Computed values

formula; case; functional; remark; SD of E_form over sites (charge state -1) [eV]
interstitial H in amorphous InGaZnO4 (cooled at 3 K/ps); Fermi level at the conduction band minimum, against ½H2; r²SCAN; "a learned potential made the glass; not checked against measurements; some of its traps are shallow in r2SCAN, and may ionise in a larger cell"; 0.31